Crystal & Symmetry & Theory & Density [g/cm³] & Energy above competing phases [meV/atom] & Cohesive energy [eV/atom] & States at Fermi level [per eV per atom] \\
\hline
NiB$_{4}$ & R$\bar{3}$m & r2SCAN meta-GGA & 4.65 & 65 & 5.92 & 0.16 \\